First-principles data

transition-state theory on HSE06-D3(BJ)//r²SCAN+rVV10 with a ωB97M-V cluster correction gives the reaction SiH2Br2(g) → SiH2Br* + Br* (dissociative adsorption) at the two atoms of one dimer (bare Ge and bare Ge) on otherwise H-covered Ge(001)-2×1 (2.56 nm² cell) (remark: r2SCAN+rVV10 missed its lab check on barriers; a barrierless path may exist) a log rate (base 10, s⁻¹ per free site) with the gas at 1 Torr as the initial state, at 300 °C of 2.4, a log rate (base 10, s⁻¹ per free site) with the gas at 1 Torr as the initial state, at 400 °C of 2.2, a log rate (base 10, s⁻¹ per free site) with the gas at 1 Torr as the initial state, at 500 °C of 2.0, a log10 of the surface reaction rate constant in s⁻¹, starting from the adsorbed state, at 300 °C of 9.3, a log10 of the surface reaction rate constant in s⁻¹, starting from the adsorbed state, at 400 °C of 9.6 and a log10 of the surface reaction rate constant in s⁻¹, starting from the adsorbed state, at 500 °C of 9.9.

transition-state theory on rev-vdW-DF2//r²SCAN+rVV10 predicts that the ligand transfer F* + HCOOH → HCOO* + HF, which hands HCOO to a top Si atom (originally bonded to 3 O and 1 F) on α-cristobalite SiO2(101) with 4.9 F per nm² (1.63 nm² cell) (remark: r2SCAN+rVV10 missed its lab check on barriers; the products lie above the transition state) has a lg(r/s⁻¹) per free surface site at 150 °C, starting from the gas at a pressure of 1 Torr of -4.6, a lg(r/s⁻¹) per free surface site at 250 °C, starting from the gas at a pressure of 1 Torr of -3.6, a lg(r/s⁻¹) per free surface site at 350 °C, starting from the gas at a pressure of 1 Torr of -2.9, a log10 of the surface reaction rate constant in s⁻¹ at 150 °C, from the adsorbed state of 2.6, a log10 of the surface reaction rate constant in s⁻¹ at 250 °C, from the adsorbed state of 4.2 and a log10 of the surface reaction rate constant in s⁻¹ at 350 °C, from the adsorbed state of 5.3.